Computed values

When ordered Cr2Al0.5Ga0.5 (Cmmm) is calculated with DFT-PBEsol, the reflectance at 589 nm is 57.24 %, the refractive index at 589 nm is 4.647, the extinction coefficient at 589 nm is 3.403, the refractive index at 193 nm is 2.049 and the extinction coefficient at 193 nm is 2.384.
We ran PET-OMat-S (machine-learned potential) on Mn3CoPtNi7 (Pmm2) and found that its lowest optical phonon at the zone centre (negative if imaginary) is 95.08 cm⁻¹.